DFT results

When Sc5Rh4Ir (space group P4/mmm) is calculated with r2SCAN, the EFG V_zz (Ir) is -1.52 ×10²¹ V/m², the EFG asymmetry parameter η at the Ir site is 0.00, the abs(C_Q) for Ir is 29.9 MHz and the highest pure quadrupole resonance frequency of iridium is 15.0 MHz.